* amorphous Ga-Zn-O with Ga:Zn = 2:1, O atom (bonded to 2 Ga and 1 Zn; to 2 Ga without the defect; 3.61 Å from the defect) at an O vacancy holding two H (charge +2; as one H on metal and a hydroxyl; the missing O was bonded to 2 Ga and 1 Zn; nearest metals Ga at 1.8 Å, Ga at 1.9 Å, Zn at 3.2 Å, Ga at 3.4 Å and Ga at 3.5 Å): r²SCAN (remark: such values missed their lab check; a learned potential made the glass) ¹⁷O quadrupolar coupling constant C_Q 6.31 MHz, quadrupolar asymmetry parameter η$_Q$ 0.35
* amorphous In-Zn oxide (In:Zn = 2:1), O atom (bonded to 3 In and 1 Zn; 3.00 Å from the defect) at an O vacancy holding one H (charge -1; as H on metal; the missing O was bonded to 3 In and 1 Zn; nearest metals In at 1.9 Å, In at 2.1 Å, In at 2.6 Å, Zn at 2.7 Å and In at 2.9 Å): HSE06 on r²SCAN geometries (remark: such values missed their lab check; a learned potential made the glass; it may ionize in a larger cell; metals trap two of the electrons, and in HSE06 such forms are almost never as stable as charge +1) ¹⁷O quadrupolar coupling constant C_Q 1.39 MHz
* amorphous Ga2O3, O atom (bonded to 4 Ga; to 3 Ga without the defect; 3.01 Å from the defect) at interstitial H (charge +1; as a hydroxyl; nearest metals Ga at 2.4 Å, Ga at 2.5 Å, Ga at 2.8 Å, Ga at 3.0 Å and Ga at 3.1 Å): HSE06 on r²SCAN geometries (remark: such values missed their lab check; a learned potential made the glass; includes a lasting rearrangement of the glass) ¹⁷O quadrupolar coupling constant C_Q -4.38 MHz
* amorphous In-Ga oxide (In:Ga = 1:1), O atom (bonded to 3 In and 1 Ga; 3.29 Å from the defect) at interstitial H (charge -1; as H on metal; nearest metals Ga at 1.7 Å, Ga at 2.0 Å, In at 3.1 Å, In at 3.1 Å and In at 3.3 Å): LAK on r²SCAN geometries (remark: such values missed their lab check; a learned potential made the glass; usually not the lowest form at this charge) ¹⁷O quadrupolar coupling constant C_Q 1.47 MHz
* amorphous In-Ga-Zn oxide (In:Ga:Zn = 3:1:1), O atom (bonded to 2 In and 1 Ga at 1.91 to 2.13 Å), defect-free, quenched sample 5: LAK on r²SCAN geometries (remark: such values missed their lab check; a learned potential made the glass) ¹⁷O quadrupolar coupling constant C_Q 5.19 MHz
* amorphous In-Ga-O with In:Ga = 1:2, O atom (bonded to 3 Ga; 3.44 Å from the defect) at an O vacancy (charge 0; the missing O was bonded to 1 In and 2 Ga; nearest metals In at 1.7 Å, Ga at 1.8 Å, Ga at 2.8 Å, Ga at 3.1 Å and In at 3.3 Å): HSE06 on r²SCAN geometries (remark: such values missed their lab check; a learned potential made the glass; includes a lasting rearrangement of the glass) ¹⁷O quadrupolar coupling constant C_Q 6.19 MHz
* amorphous In-Zn-O with In:Zn = 1:1, O atom (bonded to 2 In and 2 Zn at 1.99 to 2.20 Å), pristine, quenched model 6: LAK on r²SCAN geometries (remark: such values missed their lab check; a learned potential made the glass) ¹⁷O quadrupolar coupling constant C_Q 1.72 MHz
* amorphous In-Ga-Zn oxide (In:Ga:Zn = 3:1:2), O atom (bonded to 1 In, 1 Ga and 2 Zn; to 1 In and 3 Zn without the defect; 2.79 Å from the defect) at interstitial H (charge +1; as a hydroxyl; nearest metals Ga at 2.3 Å, In at 2.7 Å, In at 2.7 Å, In at 2.9 Å and In at 2.9 Å): LAK on r²SCAN geometries (remark: such values missed their lab check; a learned potential made the glass; includes a lasting rearrangement of the glass; the sign means little, as η is near 1) ¹⁷O quadrupolar coupling constant C_Q -2.90 MHz
* amorphous InGaZnO_x (In/Ga/Zn molar ratio 2/3/1), O atom (bonded to 1 In, 2 Ga and 1 Zn; 2.60 Å from the defect) at interstitial H (charge -1; as H on metal; nearest metals In at 1.9 Å, In at 1.9 Å, In at 2.8 Å, Ga at 3.0 Å and Ga at 3.1 Å): HSE06 on r²SCAN geometries (remark: such values missed their lab check; a learned potential made the glass; usually not the lowest form at this charge; includes a lasting rearrangement of the glass) ¹⁷O quadrupolar coupling constant C_Q -2.27 MHz
* amorphous In-Ga-O with In:Ga = 3:1, O atom (bonded to 3 In and 1 Ga; to 2 In and 1 Ga without the defect; 2.56 Å from the defect) at an O vacancy holding two H (charge +2; as one H on metal and a hydroxyl; the missing O was bonded to 3 In and 1 Ga; nearest metals Ga at 2.0 Å, In at 2.1 Å, In at 2.2 Å, In at 2.4 Å and In at 3.6 Å): LAK on r²SCAN geometries (remark: such values missed their lab check; a learned potential made the glass) ¹⁷O quadrupolar coupling constant C_Q 2.80 MHz
* amorphous In-Zn-O with In:Zn = 1:2, O atom (bonded to 1 In and 3 Zn at 1.95 to 2.16 Å), pristine, quenched model 5: r²SCAN with semicore states (remark: such values missed their lab check; a learned potential made the glass) ¹⁷O quadrupolar coupling constant C_Q 2.86 MHz
* amorphous InGaZnO_x (In/Ga/Zn molar ratio 4/1/1), O atom (bonded to 3 In and 1 Zn; 2.65 Å from the defect) at an O vacancy holding two H (charge 0; as two H on metals; the missing O was bonded to 3 In; nearest metals In at 2.1 Å, In at 2.2 Å, In at 2.2 Å, In at 3.0 Å and In at 3.4 Å): LAK on r²SCAN geometries (remark: such values missed their lab check; a learned potential made the glass) ¹⁷O quadrupolar coupling constant C_Q -1.31 MHz
* amorphous In-Zn oxide (In:Zn = 1:3), O atom (bonded to 1 In and 3 Zn; 3.35 Å from the defect) at interstitial H (charge -1; as a hydroxyl; nearest metals Zn at 2.4 Å, Zn at 2.4 Å, Zn at 2.7 Å, Zn at 2.8 Å and Zn at 2.9 Å): LAK on r²SCAN geometries (remark: such values missed their lab check; a learned potential made the glass; it may ionize in a larger cell; metals trap two of the electrons, and in HSE06 such forms are almost never as stable as charge +1; includes a lasting rearrangement of the glass) ¹⁷O quadrupolar coupling constant C_Q 1.69 MHz
* amorphous InGaZnO_x (In/Ga/Zn molar ratio 3/2/1), O atom (bonded to 3 In and 1 Ga; 3.97 Å from the defect) at an O vacancy (charge 0; the missing O was bonded to 1 In and 2 Ga; nearest metals In at 1.7 Å, Ga at 1.8 Å, Ga at 2.6 Å, Ga at 3.1 Å and In at 3.8 Å): r²SCAN (remark: such values missed their lab check; a learned potential made the glass) ¹⁷O quadrupolar coupling constant C_Q -2.01 MHz, quadrupolar asymmetry parameter η$_Q$ 0.40
* amorphous InGaZnO_x (In/Ga/Zn molar ratio 1/4/1), O atom (bonded to 3 Ga; 2.63 Å from the defect) at an O vacancy (charge 0; the missing O was bonded to 3 Ga; nearest metals Ga at 1.4 Å, Ga at 1.7 Å, Ga at 2.0 Å, Ga at 3.3 Å and Ga at 3.7 Å): r²SCAN (remark: such values missed their lab check; a learned potential made the glass; includes a lasting rearrangement of the glass) ¹⁷O quadrupolar coupling constant C_Q 4.82 MHz, quadrupolar asymmetry parameter η$_Q$ 0.33
* amorphous InGaZnO_x (In/Ga/Zn molar ratio 2/1/3), O atom (bonded to 2 In and 2 Zn; 3.80 Å from the defect) at interstitial H (charge -1; as H on metal; nearest metals Zn at 1.6 Å, Zn at 1.7 Å, Ga at 2.5 Å, Zn at 2.5 Å and Ga at 3.0 Å): r²SCAN (remark: such values missed their lab check; a learned potential made the glass; usually not the lowest form at this charge) ¹⁷O quadrupolar coupling constant C_Q -2.06 MHz, quadrupolar asymmetry parameter η$_Q$ 0.80